Computed values

Within r2SCAN+rVV10, La₄CuP₄O (C2/m) is found to have a cell volume per atom of 23.2 Å^3/atom.